First-principles data

1. monoclinic HfO2 (P21/c), interstitial F next to interstitial H, charge +1, spin 1/2, about C1 symmetry, nucleus: Hf with 7 O at 2.05 to 2.32 Å and 1 F at 2.22 Å, 2.21 Å from the atom with the most spin: r2SCAN on HSE06 geometries (remark: the isotropic part lacks core polarization) isotropic hyperfine coupling constant of ¹⁷⁷Hf -8.75 MHz, ¹⁷⁷Hf anisotropic hyperfine parameter b (A∥ = a + 2b) 0.91 MHz
2. gas-phase dissociation IrCp(PF3) → Ir(PF3) + Cp: B2GP-PLYP-D3(BJ)//ωB97X-D3(BJ) (remark: not checked against measurements; a ground state's spin is unsure) bond dissociation energy D_0 3.31 eV
3. amorphous SiBCN network in which 8% of the atoms are hydrogen (simulation cell Si28B24N54C8H10), one Ne atom, one cell's bottleneck, 3 Si/4 B/1 C/6 N ring, center 1.41 Å from nearest pristine-glass atom, min. contact 1.88 Å (Ne–H): r2SCAN+rVV10 (remark: the glass is a bond-switching model) diffusion jump length λ 8.7 Å, max net atomic shift over the hop (glass atoms only) 0.0 Å, E_TS − E(shallower site) for that single hop at coarser settings 0.93 eV, E_m of that single hop from its lower-energy site (coarser settings) 0.94 eV
4. amorphous Ga-Zn oxide (Ga:Zn = 1:5), O atom (bonded to 2 Ga and 1 Zn at 1.86 to 2.00 Å), defect-free, quenched sample 1: LAK on r2SCAN geometries (remark: such values missed their lab check; a learned potential made the glass) ¹⁷O NMR quadrupolar coupling parameter C_Q 3.87 MHz
5. free-standing (111) slab of nonpolar orthorhombic (Pbcn) Hf0.5Zr0.5O2 with 5 cation layers, bare slab biaxially strained by +3%, Hf and Zr on alternating cation planes, indices based on a 4.9 × 5.7 × 5.2 Å unit cell: r2SCAN+rVV10 (remark: not checked against measurements; it may have no barrier to the lower form; only metastable; the k-mesh can miss a band edge) EA (bulk band edge, positive polar face) 2.57 eV, E_vac − E_CBM(bulk) at the negative polar face 2.67 eV
6. P21/c monoclinic phase of ZrO2 with Bi dopants at 12.5% of cation sites and charge-neutralizing O vacancies at 3.12% of sites, zero external stress, random alloy modelled by one Zr28Bi4O62 SQS: HSE06 (remark: not checked against measurements) short lattice constant of the pseudocubic cell 5.200 Å, intermediate pseudocubic lattice parameter 5.233 Å, largest pseudocubic lattice parameter 5.420 Å
7. bcc Mo(110) / Y-terminated C15 Al2Y(111) junction, written bottom/top, 23:6 surface unit cells matched, mismatch strain up to 1.5%, each crystal twisted by 9° from the previous one (close-packed rows): r2SCAN (remark: this method missed its lab check; an idealized interface) work of adhesion between lower Mo and upper Al2Y 2.74 J/m2
8. a-InGaZnO4 model prepared by cooling at 270 K/ps, O atom (bonded to 1 Ga and 3 Zn; to 1 Ga and 2 Zn without the defect; 3.93 Å from the defect) at an O vacancy holding two H (charge +2; as one H on metal and a hydroxyl; the missing O was bonded to 2 In and 1 Ga; nearest metals Ga at 1.8 Å, In at 2.4 Å, Zn at 2.9 Å, In at 3.0 Å and In at 3.7 Å): HSE06 on r2SCAN geometries (remark: such values missed their lab check; a learned potential made the glass) ¹⁷O NMR quadrupolar coupling parameter C_Q -3.17 MHz